DFT results

Compound & Symmetry & System & Functional & Result \\
\hline
AgCu4 & P4/mmm, No. 123 & - & MACE-MPA-0 (machine-learned potential) & volume per atom 13.3 Å^3/atom \\
ScNi2Cu4 & I4/mmm, No. 139 & tantalum dopant on a scandium site (TaSc), substituted fraction x = 1/4 & WC & DOS near EF (about ±0.4 eV) 0.717 states/eV per atom \\